DFT-r2SCAN predicts that Cs5OsO6 (C2/m) has a sizes of spin moments (with spin-orbit coupling, Os) of 0.38 μB.